Simulation summary

crystal	system	method	remark	electrons lost per unit area by the O (Bader analysis, negative if gained) [e/nm²]
layer of oxygen (2.8 atoms/nm²) sandwiched between two (110) surfaces of C11b-type MoSi₂	listed from the bottom up, close-packed rows parallel	r²SCAN	an idealized interface	-4.8